compound & space group & theory & remark & mixing enthalpy with respect to Pmmm Sr5CdO6 and Pmmm Ba5CdO6 [meV atom⁻¹] \\
\hline
Ba3Sr2CdO6 & Pmmm & DFT-r2SCAN & doubtful: it includes the strain energy of another functional's geometry & 59.76 \\